Calculated properties

Calculations on ordered Sn0.875Si0.125 [P3m1, trigonal] (-0.75% biaxial strain in the (0001) plane) with DFT (LDA) yield an energy relative to the unstrained cell of 1.296 meV/atom and a mean in-plane stress, positive in tension of -0.904 GPa.
With PET-MAD-S 1.6 (machine-learned potential), we obtain for laffittite (AgHgAsS3) (-3% biaxial strain in the (001) plane) an energy relative to the unstrained cell of 8.349 meV/atom and a mean in-plane stress, positive in tension of -2.001 GPa.
Calculations on ordered Ge1.5Si1.5N4 [C2, monoclinic] (+2.4% uniaxial strain along [100]) with PET-OMat-S (machine-learned potential) yield an energy relative to the unstrained cell of 6.466 meV/atom and a uniaxial stress, positive in tension of 8.046 GPa.
With SevenNet-0 (machine-learned potential), we obtain for ordered Pt2Ge1.5Si1.5 [Pm, monoclinic] (+6.75% shear strain between [100] and [001]) an energy relative to the unstrained cell of 9.246 meV/atom and a shear stress of 2.550 GPa.
With DFT-PBEsol, we obtain for Li4GeO4 [P-1, triclinic] (+2% biaxial strain in the (001) plane, other dimensions held) an energy relative to the unstrained cell of 3.402 meV/atom and a mean in-plane stress, positive in tension of 3.220 GPa.
With PET-MAD-S 1.6 (machine-learned potential), we obtain for ordered In0.25Al0.75N [P3m1, trigonal] (-1% biaxial strain in the (0001) plane) an energy relative to the unstrained cell of 2.851 meV/atom and a mean in-plane stress, positive in tension of -3.978 GPa.
With PET-OMat-S (machine-learned potential), we obtain for WP2 [C2/m] (+1% biaxial strain in the (100) plane) an energy relative to the unstrained cell of 3.173 meV/atom and a mean in-plane stress, positive in tension of 3.322 GPa.
With DFT-PBE, we obtain for HfZrCSe [R3m, rhombohedral] (+2.4% biaxial strain in the (0001) plane) (remark: doubtful: it includes the strain energy of another functional's geometry) an energy relative to the unstrained cell of 0.481 meV/atom.
Calculations on Sr4MoFe3O12 [P4/mmm, tetragonal] (+3% uniaxial strain along [100]) with PET-OMat-S (machine-learned potential) yield an energy relative to the unstrained cell of 7.016 meV/atom and a uniaxial stress, positive in tension of 5.932 GPa.
With PET-MAD-S 1.6 (machine-learned potential), we obtain for HfZrN2 [P4mm] (-2% biaxial strain in the (001) plane) an energy relative to the unstrained cell of 17.56 meV/atom and a mean in-plane stress, positive in tension of -12.47 GPa.
Calculations on TaNbO5 [P2/m, monoclinic] (+2.4% biaxial strain in the (001) plane) with DFT-r2SCAN yield an energy relative to the unstrained cell of 2.773 meV/atom and a mean in-plane stress, positive in tension of 1.304 GPa.
With DFT-PBEsol, we obtain for Hf4Sn2SiGeO16 [P-4m2, tetragonal] (+0.8% uniaxial strain along [110]) an energy relative to the unstrained cell of 0.218 meV/atom and a uniaxial stress, positive in tension of 0.817 GPa.